Calculated properties

Compound	Symmetry	Case	observed	Theory	Computed bandgap energy [eV]
SnO2	Pnma	(001) surface, 11.3 Å film	bulk SnO2 (P42/mnm): band gap = 3.5 eV (approximate)	HISS	4.0
scandium telluride (Sc2Te3)	R-3	(10-10) slab, 8.1 Å film	-	LDA	0.5
hafnium gallium nitride (Hf2GaN)	R-3m	(11-20) slab, 7.9 Å film	-	HSE06	0.0
hafnium ruthenium silicide (Hf2RuSi2)	C2/m	-	-	HSE06	0.0
yttrium nickel oxide (Y2Ni2O5)	P4_2/m	-	-	TM	0.9
Ba-La-Au compound BaLaAu4	P6/mmm	(11-20) slab, 4.8 Å film	-	PBEsol	0.0
BiSbSSe2	P2/m	-	-	HSE06+D3(BJ)	0.2
Ba-Rh-Cu compound BaRhCu2	R-3m	-	-	PBEsol	0.0
lithium terbium selenide (LiTbSe2)	R-3m	(11-20) slab, 4.0 Å film	-	HSE06	3.5
Ru-Co-Cu compound RuCoCu	P-3m1	-	-	PBEsol	0.0
Nb-V-Mo compound Nb4V2Mo3	P-3m1	-	-	OFR2	0.0
tin selenide (Sn3Se4)	R-3m	atomically thin sheet, 2 layers	-	HSE06	0.0
Mg2PbF6	P-31m	(10-11) surface, 10.3 Å film	-	r²SCAN	5.4
ordered ZrIn0.5Al0.5	P4/mmm	-	-	HSE06	0.0
Mg-Pd-Zn compound Mg4PdZn2	-	slab model of the (0001) surface, about 7 Å thick (on the ordered crystal's own axes), with Cd for the outermost Mg	-	HSE06	0.0
Ru-Pt-Ni-Al compound RuPtNi2Al4	P4mm	(110) slab, 6.4 Å film	-	HSE06	0.0